DFT results

With PBEsol on HSE06 geometries, we obtain for an Al–C defect pair (Al_Zr–C_O) in ordered Hf₀.₅Zr₀.₅O₂ (Pc, No. 7) (polar orthorhombic phase, Hf and Zr in alternate (001) planes, charge 0, spin 1/2, on the O site with 1 Hf and 2 Zr at a mean 2.11 Å, about C1 symmetry, nucleus: Zr with 7 O at 2.11 to 2.29 Å, 3.09 Å from the atom with the most spin) a quadrupole coupling eQVzz/h of ⁹¹Zr of 15.5 MHz and a net spin on the atom (in its Voronoi cell) of 0.012 electrons.
With DD-PBE0 on HSE06 geometries, we obtain for a La–vacancy defect pair (La_Zr–V_O) in m-ZrO₂ (charge 0, spin 1/2, on the O site with 3 Zr at a mean 2.09 Å, about C1 symmetry, nucleus: Zr with 6 O at 2.03 to 2.28 Å, with the most spin) (remark: not checked against measurements; the sign means little, as η is near 1) a quadrupole coupling eQVzz/h of ⁹¹Zr of 45.8 MHz.
Calculations on Zr on Hf's site next to interstitial Cu in monoclinic HfO2 (P21/c) (charge +2, spin 1/2, about C1 symmetry, nucleus: Zr with 7 O at 2.04 to 2.26 Å, part of the defect, 3.8 Å from the atom with the most spin) with DD-PBE0 on HSE06 geometries (remark: not checked against measurements) yield a quadrupole coupling eQVzz/h of ⁹¹Zr of -24.3 MHz.
Calculations on a F–N defect pair (F_O–N_O) in ZrSiO₄ (I4₁/amd, No. 141) (charge -1, spin 1/2, about Cs symmetry, nucleus: Zr with 7 O at 2.15 to 2.32 Å and 1 F at 2.26 Å, with the most spin) with DD-PBE0 on HSE06 geometries (remark: not checked against measurements; this charge is never the stable one) yield a quadrupole coupling eQVzz/h of ⁹¹Zr of -49.2 MHz.
Calculations on Zr on Al's site next to interstitial H in alpha-Al2O3 (R-3c) (charge +1, spin 1/2, about C1 symmetry, nucleus: Zr with 1 H at 1.93 Å and 6 O at 1.99 to 2.14 Å, part of the defect, 1.93 Å from the atom with the most spin) with HSE (remark: this charge is never the stable one) yield a quadrupole coupling eQVzz/h of ⁹¹Zr of -4.57 MHz, a field-gradient asymmetry η of 0.28, a net spin on the atom (in its Voronoi cell) of 0.111 electrons, a net s spin on the atom (in its PAW sphere) of 0.018 electrons, a net p spin on the atom (in its PAW sphere) of 0.010 electrons and a net d spin on the atom (in its PAW sphere) of 0.101 electrons.